Simulation summary

DD-PBE0 on HSE06 geometries run on A-lanthanum(III) oxide, pair made of a Zr dopant on a La site and an O self-interstitial, charge +2, spin 1/2, about C1 symmetry, nucleus: La with 8 O at 2.30 to 2.88 Å, 2.88 Å from the atom with the most spin (remark: the isotropic part lacks core polarization) finished: isotropic part of the ¹³⁹La hyperfine tensor = -13.9 MHz, anisotropic HF constant b of ¹³⁹La (defined by A∥ = a + 2b) = -1.66 MHz
r²SCAN on HSE06 geometries run on HZO (HfZrO4) in Pc, no. 7, pair made of a F dopant on an O site and a La dopant on a Hf site, polar orthorhombic phase, Hf and Zr in alternate (001) planes, charge -1, spin 1/2, on the O site with 1 Hf and 2 Zr at a mean 2.11 Å, about C1 symmetry, nucleus: La with 7 O at 2.21 to 2.82 Å and 1 F at 2.44 Å, part of the defect, 3.83 Å from the atom with the most spin (remark: hardly checked against measurements for such a metal; the isotropic part lacks core polarization) finished: isotropic part of the ¹³⁹La hyperfine tensor = 0.08 MHz, anisotropic HF constant b of ¹³⁹La (defined by A∥ = a + 2b) = 0.47 MHz